Calculated properties

With r2SCAN, we obtain for a Si atom occupying a Ga lattice site paired with a vacant Ga site (Si_Ga–Vac_Ga) in cubic GaP (charge state -2, Cs symmetry) a mean distance from Si to 4 P neighbours (for the defect's Si, 64-site cell, one k-point) of 2.284 Å and a net spin moment of 0 μB.